Computed values

With r2SCAN+rVV10, we obtain for Rb2TiBr2Cl4 (I4/mmm) an occupied Cl 3p band center relative to the valence band maximum of -1.95 eV. Calculations on Rb2Th(SH)2S2 (#12) with r2SCAN+rVV10 yield an occupied H 1s band center relative to the valence band maximum of -4.46 eV, a per-atom electron population of the occupied S(3p) states of 4.8 and an occupied S 3p band center relative to the valence band maximum of -1.35 eV. Calculations on K3TlAs2 (#72) with r2SCAN+rVV10 yield an occupied As 4s band center relative to the valence band maximum of -9.27 eV, a per-atom electron population of the occupied As(4p) states of 4.2 and an occupied As 4p band center relative to the valence band maximum of -0.94 eV. With r2SCAN+rVV10, we obtain for BaAg2SiSe4 (I222) an occupied Se 4p band center relative to the valence band maximum of -3.65 eV. Calculations on BaPtPuS3 (#63) with r2SCAN yield an occupied Pu 5f band center relative to the valence band maximum of -1.61 eV, a per-atom electron population of the occupied S(3p) states of 4.7 and an occupied S 3p band center relative to the valence band maximum of -3.61 eV. Calculations on Y2In3NpTe6 (C2/m) with r2SCAN+rVV10 yield an occupied Np 5f band center relative to the valence band maximum of -1.48 eV, a per-atom electron population of the occupied Te(5s) states of 1.7, an occupied Te 5s band center relative to the valence band maximum of -11.76 eV, a per-atom electron population of the occupied Te(5p) states of 4.5 and an occupied Te 5p band center relative to the valence band maximum of -3.33 eV. Calculations on Cs2ZnSiTe4 (#70) with r2SCAN+rVV10 yield an occupied Te 5s band center relative to the valence band maximum of -10.36 eV, a per-atom electron population of the occupied Te(5p) states of 4.7 and an occupied Te 5p band center relative to the valence band maximum of -1.73 eV. Calculations on Mg2Si2As3P (C2) with r2SCAN yield an occupied P 3p band center relative to the valence band maximum of -2.61 eV. Calculations on Cs5Am2S4ICl8 (#71) with r2SCAN+rVV10 yield an occupied S 3p band center relative to the valence band maximum of -2.92 eV, a per-atom electron population of the occupied I(5p) states of 5.7, an occupied I 5p band center relative to the valence band maximum of -0.64 eV, a per-atom electron population of the occupied Cl(3p) states of 5.5 and an occupied Cl 3p band center relative to the valence band maximum of -2.11 eV. With r2SCAN+rVV10, we obtain for BaLu2Te4 (#62) an occupied Te 5s band center relative to the valence band maximum of -10.56 eV, a per-atom electron population of the occupied Te(5p) states of 4.8 and an occupied Te 5p band center relative to the valence band maximum of -2.15 eV. Calculations on α-Tl4CrI6 with r2SCAN+U+rVV10 yield an occupied I 5p band center relative to the valence band maximum of -2.22 eV. Calculations on KHgPS4 (#11) with r2SCAN+rVV10 yield an occupied S 3p band center relative to the valence band maximum of -2.35 eV. With r2SCAN+U+rVV10, we obtain for MnUI6 (#162) an occupied I 5p band center relative to the valence band maximum of -2.06 eV. Calculations on KDyVCl6 (#163) with r2SCAN+U+rVV10 yield an occupied Cl 3p band center relative to the valence band maximum of -3.48 eV. Calculations on CsInSnCl6 (#149) with r2SCAN+rVV10 yield an occupied Sn 5s band center relative to the valence band maximum of -4.19 eV, a per-atom electron population of the occupied Sn(5p) states of 1.3, a per-atom electron population of the occupied Cl(3p) states of 5.5 and an occupied Cl 3p band center relative to the valence band maximum of -2.38 eV. Calculations on Hg3GaAsSCl4 (P63mc) with r2SCAN+rVV10 yield an occupied As 4s band center relative to the valence band maximum of -9.45 eV, a per-atom electron population of the occupied As(4p) states of 3.7, an occupied As 4p band center relative to the valence band maximum of -1.45 eV, a per-atom electron population of the occupied S(3p) states of 4.8, an occupied S 3p band center relative to the valence band maximum of -2.39 eV and a per-atom electron population of the occupied Cl(3p) states of 5.5. Calculations on Ce2I3Cl3 (#174) with r2SCAN+U yield an occupied Cl 3p band center relative to the valence band maximum of -2.80 eV. With r2SCAN+rVV10, we obtain for Rb2HfI5Br (I4mm) an occupied Br 4p band center relative to the valence band maximum of -2.38 eV. Calculations on InSBr (indium sulfide bromide) (#156) with r2SCAN+rVV10 yield an occupied Br 4p band center relative to the valence band maximum of -1.95 eV. With r2SCAN+rVV10, we obtain for NaTlCuI3 (P21/m) an occupied I 5p band center relative to the valence band maximum of -2.32 eV. With r2SCAN+rVV10, we obtain for BiTe2Br4 (#2) an occupied Te 5p band center relative to the valence band maximum of -2.33 eV, a per-atom electron population of the occupied Br(4p) states of 5.4 and an occupied Br 4p band center relative to the valence band maximum of -1.65 eV. With r2SCAN+U+rVV10, we obtain for Tl2CoCl4 (#11) an occupied Cl 3p band center relative to the valence band maximum of -2.07 eV. Calculations on TlMoHBr6 (#5) with r2SCAN+U+rVV10 yield an occupied H 1s band center relative to the valence band maximum of -6.37 eV, a per-atom electron population of the occupied Br(4p) states of 5.3 and an occupied Br 4p band center relative to the valence band maximum of -2.46 eV. With r2SCAN+U, we obtain for CsBaPuCl6 (#163) an occupied Pu 5f band center relative to the valence band maximum of -0.55 eV, a per-atom electron population of the occupied Cl(3p) states of 5.6 and an occupied Cl 3p band center relative to the valence band maximum of -2.63 eV.